Computed values

oxygen (O) (P4_2/mnm, no. 136), pressure: 8 GPa; LDA; computed energy band gap: 0.00 eV